DFT results

With PBEsol+DMFT at 600 K, we obtain for Sr2NiRuO6 (I4/m) (double counting: following, kelvin: 600) a relative spectral weight of the magnetic ions at the poorer edge of that gap of 0.0 %.

Calculations on K3TmO3 (C2/m) with r2SCAN yield an average volume per atom of 21 Å^3/atom.